Within scalar-relativistic r2SCAN, the isolated neutral V–Cu diatomic system (lowest electronic state found, relative to the separate atoms) (remark: not checked against measurements) is found to have an E_int at R = 0.5 Å of 1131.5 eV, an E_int at R = 0.6 Å of 584.3 eV and an E_int at R = 0.7 Å of 325.4 eV.
dissociative electron capture by gaseous PO2(OH) to give PO(OH) + O⁻ was studied in B2GP-PLYP-D3(BJ)//ωB97X-D3(BJ) (remark: not checked against measurements), where its thermodynamic threshold (T = 0 K) equals 3.51 eV.
Within RPBE//rev-vdW-DF2, CH3CHNHCH3(ads) → CH3CNHCH3(ads) + H(ads) on NiSi(111) with mixed Ni/Si termination (remark: not checked against measurements) is found to have an energy of reaction with all species adsorbed separately of 0.03 eV.
Within HISS, an N DB with two Si back bonds near the Si4O5N2/(001) Si interface (4.6 Å into the amorphous Si4O5N2 from interface 2, total charge 0, reaction: N-H → bare N + H on a nearby anion) (remark: one path at one site in one model; not checked against measurements) is found to have a forward barrier height of 2.90 eV, a barrier height for the reverse reaction of 0.60 eV and a reaction energy, ΔE of 2.30 eV.